{"compound": "Ru₇C", "space_group": "R3̄m", "system": "spin-restricted", "method": "r²SCAN", "E_f [eV/atom]": 0.1}
{"compound": "Cu₃BiO₄", "space_group": "P2/m", "method": "r2SCAN+rVV10", "net magnetization [μB per atom]": 0.0}
{"compound": "LuLaTe₃", "space_group": "Pnma", "method": "r2SCAN+rVV10", "average volume per atom [A^3/atom]": 33}
{"compound": "AlPbF₇", "space_group": "P2/c", "method": "r²SCAN", "net magnetization [μB per atom]": 0.0}
{"compound": "MnLuSiO₅", "space_group": "C2/c", "method": "r²SCAN", "maximum altermagnetic spin splitting [eV]": 0.27, "mean altermagnetic spin-splitting energy ⟨ΔE⟩ [eV]": 0.063, "stabilization energy of the best altermagnetic state over the best non-altermagnetic state [meV per magnetic atom]": 0.2}
{"compound": "Zn₂CuRh(111)", "space_group": "Fm3̄m", "method": "r²SCAN", "surface energy per unit area [J m-2]": 1.5}
{"compound": "Al₂RuSi", "space_group": "P4/nmm", "method": "r²SCAN", "average volume per atom [A^3/atom]": 14}
{"compound": "Sn₅Zn₃Ir₂", "space_group": "C2/c", "system": "compare: mixture", "method": "LDA", "volume in the local-density approximation [A^3/atom]": 20.08, "LDA-calculated formation enthalpy ΔHf at 0 K [eV/atom]": -0.217}
{"compound": "Bi₂Sb₂S₃", "space_group": "R3̄m", "method": "r2SCAN+D4", "average volume per atom [A^3/atom]": 28}
{"compound": "NbOF", "space_group": "P2/m", "method": "r²SCAN", "crystal density [g cm⁻³]": 4.60, "energy above the convex hull of competing phases [meV/atom]": 60, "cohesive energy (E_coh) [eV/atom]": 6.17, "total DOS at the Fermi energy [per eV per atom]": 0.05}
{"compound": "orthorhombic SRO(100)", "observed": "SrRuO3 (Pnma): work function = 4.95 eV", "method": "r²SCAN", "E_vac − EF [eV]": 4.4}
{"compound": "TiBN₂", "space_group": "P2₁", "method": "r²SCAN", "crystal density [g cm⁻³]": 4.09, "energy above the convex hull of competing phases [meV/atom]": 67, "cohesive energy (E_coh) [eV/atom]": 6.71, "total DOS at the Fermi energy [per eV per atom]": 0.22}
{"compound": "CdNa₄O₃", "space_group": "P2₁/c", "method": "r2SCAN+rVV10", "net magnetization [μB per atom]": 0.0}
{"compound": "LiCuMg3Ni3O8", "space_group": "R-3m", "system": "start: HSE06", "method": "spin-polarised G₀W₀@HSE06 (with r2SCAN+U's spin-orbit coupling added)", "Eg (HSE06+G0W0+SOC) [eV]": 2.42, "exchange splitting of the conduction band minimum from G0W0 on top of HSE06 including spin-orbit coupling [eV]": 3.12, "HSE06+G0W0+SOC energy of the lowest empty d level relative to the conduction band minimum [eV]": 0.00}
{"compound": "Pt₃P₇", "space_group": "P2₁/c", "method": "r2SCAN+rVV10", "average volume per atom [A^3/atom]": 16}
{"compound": "InOsO4", "space_group": "P21/c", "method": "r²SCAN", "maximum atomic magnetic moment μ_max [Bohr magnetons]": 1.20, "saturation magnetisation μ_0M_s [T]": 0.00, "energy change from FM to the most stable non-FM ordering [meV per magnetic atom]": -182}